1. Nb2 S8 V1 W1 (Pmm2), neutral niobium vacancy (Vac_Nb) (site 2 of 2), supercell of 24 atoms: r²SCAN+D3(BJ) (remark: doubtful: the cell, or its vacuum, may be too small for this result) electron spin polarization in an energy window around EF -18.09 %
2. EuCd2Sb2 (P-3m1), (0001) surface, 22.3 Å film: DFT (PBEsol) electron spin polarization in an energy window around EF 94.71 %, largest local magnetic moment (spin contribution) 6.878 μ_B
3. CoNiCu3Al5 (P4mm), (110) surface, 4.1 Å film: HSEsol (remark: doubtful) electron spin polarization in an energy window around EF -7.58 %
4. Co3 Ni1 Ti2 (R-3m), titanium-site hafnium (Hf_Ti), site fraction 1/8: rev-vdW-DF2 electron spin polarization in an energy window around EF -21.34 %, cell spin magnetic moment 7.244 μ_B, largest local magnetic moment (spin contribution) 0.794 μ_B